First-principles data

W3MoRu2 (P4/mmm, #123) was studied in r2SCAN, where its formation energy equals 0.24 eV/atom.

Within PBEsol, Li2InGaSe4 (I-4, #82) (+1% uniaxial strain along [001]) is found to have an energy relative to the unstrained cell of 0.181 meV/atom and a uniaxial stress, positive in tension of 0.242 GPa.

Within PBEsol, cesium hydrosulfide (CsHS) (I4mm, #107) is found to have a volume of 32.1 Å³/atom.

Within PET-OMat-S (machine-learned potential), AuIrSe2 (R-3m, #166) is found to have a formation energy of -0.21 eV/atom.